Calculated properties

orthorhombic Be<sub>2</sub>TeSe [Pna2<sub>1</sub>] / DFT (r2SCAN) / largest principal value of the r2SCAN BTE lattice thermal conductivity tensor at 300 K 36.91 W/m-K / lattice thermal conductivity enhancement on isotopic purification at 300 K (r2SCAN) 49.7 %